First-principles data

Au2InSn (Pm) by GGA-PBEsol -> softest optical mode frequency at q = 0 (negative if unstable) 32.06 cm^-1
Rb2Au2Se3S (Amm2) by r2SCAN+rVV10 (remark: doubtful: it includes the strain energy of another functional's geometry) -> mixing enthalpy with respect to P4/mbm RbAuS2 and P4/mbm RbAuSe2 3.758 meV per atom
CdMg2S2Se2Zn (C2, monoclinic) by PET-OMAD-S (machine-learned potential) -> isotropic aggregate V_S 2.125 km s⁻¹, Debye temperature from elastic constants 247.4 K
Zr2MoN (Immm) by mBEEF -> E_f -0.68 eV per atom
CrIr3 (P2/m, monoclinic) by MS1 (remark: not the ground state; doubtful: it includes the strain energy of another functional's geometry) -> E_f -0.14 eV per atom
Al5CuRh4 (P4/mmm, tetragonal) by PET-OMat-S (machine-learned potential) -> Voigt–Reuss–Hill shear modulus 82.24 GPa, Young's modulus (Voigt–Reuss–Hill average) 212.4 GPa, C11 266.1 GPa, C12 115.5 GPa, C13 135.3 GPa, C33 222.9 GPa
Pb2S2SeSn2Te (Cm, monoclinic) by HSE -> mean atomic volume 28.5 Å³ per atom
AsSSn2 (R-3m, rhombohedral), under uniaxial strain of -3.6% in the [11-20] direction by GGA-PBEsol -> electronic density of states near the Fermi level (within about 0.2 eV) 0.489 states/eV per atom, average v_F 6.983 10⁵ m/s, tension-positive uniaxial stress -1.990 GPa
C2NbTi3 (R-3m, rhombohedral) by HSEsol+SOC -> calculated energy band gap 0.00 eV
MgCdSi2Sb3As (P1) by r²SCAN (remark: doubtful) -> electron effective mass m* 0.18 mₑ
AuBaSr (P2/m, monoclinic) by GGA-PBEsol -> calculated energy band gap 0.00 eV
Ca2CoNi2 (C2/m, monoclinic) by GGA-PBEsol (remark: not the ground state) -> crystallographic density D_x 4.917 g/cm^3, mean nearest-neighbour distance 2.582 Å, lattice constant a 6.342 Å, length of lattice vector b 8.766 Å, c 4.043 Å, β (conventional cell) 129.6 °
AlGa5N2Sb4 (P3m1, trigonal) by PET-OMat-S (machine-learned potential) -> E_f 0.16 eV per atom
MgS2Se2Zn3 (Pm, monoclinic) by PET-MAD-S 1.6 (machine-learned potential) -> mean atomic volume 22.0 Å³ per atom
GaKS3 (Cmc2_1, orthorhombic) by r²SCAN -> electron effective mass m* 0.42 mₑ
NbRu2 (Immm, orthorhombic) by DFT-LDA -> electronic density of states near the Fermi level (within about 0.2 eV) 1.328 states/eV per atom, average v_F 3.508 10⁵ m/s
NbTiZn (Imm2, orthorhombic) by DFT-LDA -> electronic density of states near the Fermi level (within about 0.2 eV) 0.699 states/eV per atom, average v_F 3.529 10⁵ m/s
Cd3S7Zn4 (R3m, rhombohedral) by DFT-LDA -> mean atomic volume 21.0 Å³ per atom
Cu3Pt2 (C2/m, monoclinic) by EAM (force field) -> mean atomic volume 12.4 Å³ per atom
Nb2Ta4W3 (P-3m1, trigonal), in the Nb2W3Mo4 lattice by HSE12s -> calculated energy band gap 0.00 eV
C2CuNa (P4/mmm, tetragonal) by r2SCAN+D4 -> mean atomic volume 16.8 Å³ per atom
Ba2AlNbO6 (Fm-3m) by SCAN+rVV10 (remark: doubtful) -> electron effective mass m* 1.05 mₑ
stannite CdCu2SiTe4 (I-42m, tetragonal), under uniaxial strain of -1% in the [100] direction by HSE (remark: without LO-TO splitting) -> highest phonon wavenumber at q = 0 (without LO–TO splitting) 369 cm^-1
Co3Pt3Ru3TaV2 (P-1, triclinic) by optPBE-vdW -> E_f -0.33 eV per atom
K2S (potassium sulfide) (Fm-3m, cubic) by GGA-PBEsol (remark: without LO-TO splitting) -> highest phonon wavenumber at q = 0 (without LO–TO splitting) 166 cm^-1
Ag2AuSbTe4 (I-42m, tetragonal) by PET-OMAD-S (machine-learned potential) -> mean atomic volume 32.0 Å³ per atom
Ge3P4 (P-43m) by ωB97X -> calculated energy band gap 4.90 eV
PtZn2Cu4 (I4/mmm) by GGA-PBEsol -> ρ(300 K) 5.5 μΩ·cm
HK3Te (Pm-3m, cubic) by GGA-PBEsol (remark: without LO-TO splitting) -> highest phonon wavenumber at q = 0 (without LO–TO splitting) 683 cm^-1
wurtzite-stannite Cu2HgS4Si by GGA-PBEsol -> mean atomic volume 18.8 Å³ per atom
Sc2Te3 (scandium(III) telluride) (R-3c, rhombohedral) by OFR2 -> electron effective mass m* 0.68 mₑ
Br5Ca2IK2 (Amm2, orthorhombic) by HSE -> E_f -2.09 eV per atom